[r²SCAN] rhombohedral Ti3HfCN3 (R3m): mean density of states in a window of roughly ±0.2 eV centred on EF = 0.349 states/eV per atom
[BLYP+D3(BJ)] monoclinic BiSbSeTe2 (C2/m), freestanding sheet, number of layers: 1: calculated energy gap = 0.84 eV
[r²SCAN] trigonal V2NbB3 (P-3m1): formation energy = -0.52 eV atom⁻¹
[rev-vdW-DF2] monoclinic ordered GeS0.5Se0.5 (P21/m): atomic volume = 22.2 A^3/atom
[HSE] monoclinic Y2TaNbO8 (C2), Ca substituting for Y (CaY) (site 1 of 2), 1 out of 4: calculated maximum bandgap in the neighbourhood of the Fermi energy = 4.632 eV, calculated energy separation between the highest filled and lowest empty states = 0.000 eV, cell spin magnetic moment = 0.992 μ_B, maximum spin magnetic moment on a single atom = 0.174 μ_B
[PET-MAD-S 1.6 (machine-learned potential)] rock salt ZrN (Fm-3m), (110) slab, d_slab = 9.7 Å: surface energy γ = 2.81 J m-2
[GGA-PBE] orthorhombic KNaLa2Ti4O12 (Imm2): formation energy = -3.06 eV atom⁻¹
[r²SCAN] cubic ordered Zr0.75Ti0.25C (Pm-3m), neutral C vacancy (VC) (next to 6 Zr), 32-atom simulation cell: mean density of states in a window of roughly ±0.4 eV centred on EF = 0.184 states/eV per atom